Computed values

At the HISS+SOC level, UO₂F₂ [R3̄m, rhombohedral] shows a calculated band gap E_g of 5.94 eV. According to hybrid DFT (HSE06), the neutral V_Na defect (site 2 of 3) in Na₃HgF₆ [R3, rhombohedral] (30-atom cell, from the pure elements) (remark: doubtful: it includes the strain energy of another functional's geometry) has a formation enthalpy of 6.64 eV. According to hybrid DFT (HSE06), the Mg_Ti defect in baddeleyite-type TiO₂ (1 in 8) (remark: doubtful: it includes the strain energy of another functional's geometry) has a substitutional energy of 7.19 eV. According to DFT (r2SCAN), the Sc_Hf defect (15-fold site) in Hf₅Si₃ [P6₃/mcm, hexagonal] (5% Sc) has a density of electronic states g(E) within roughly 0.4 eV on either side of the Fermi level of 0.439 states/eV per atom.